Q: What does r²SCAN give for monoclinic Ca2Ir2SO5 (Cm, monoclinic) (remark: doubtful: it includes the strain energy of another functional's geometry)?
A: The energy of mixing from CaIrO3 and CaIrS3 in the Cmcm structure is 102.5 meV/atom.